Computed values

triclinic Ag2HgBr2I2 (space group P1, #1) by r2SCAN+SOC → hole conductivity effective mass (directional harmonic mean) 0.550 mₑ
monoclinic ZrV2S4 (space group Cm, #8) by r2SCAN → highest spin moment of any atom 2.310 μ_B